HSE run on rutile SnO₂, N_O–N_O, charge 0, spin 1, about C2h symmetry, nucleus: Sn with 5 O at 2.04 to 2.08 Å and 1 N at 2.11 Å, 2.11 Å from the atom with the most spin, mean of 4 alike (remark: the isotropic part lacks core polarization) finished: ¹¹⁹Sn isotropic hyperfine parameter = 176 MHz, axial component b of the tin-119 hyperfine tensor (A∥ = A_iso + 2b) = 4.97 MHz
DD-PBE0 on HSE06 geometries run on alpha-quartz SiO₂, Sn_Si–Al_Si, charge +1, spin 1, about C1 symmetry, nucleus: Sn with 4 O at 1.87 to 2.05 Å, part of the defect, 2.05 Å from the atom with the most spin (remark: HSE06, which gave the structure, may spread the hole too far; the isotropic part lacks core polarization) finished: ¹¹⁹Sn isotropic hyperfine parameter = 76.3 MHz, axial component b of the tin-119 hyperfine tensor (A∥ = A_iso + 2b) = 5.27 MHz